Calculations on tetragonal cesium gold oxide (CsAuO) (I4/mmm) with r2SCAN+rVV10 yield a shear modulus of 11.3 GPa and a Young modulus of 30 GPa.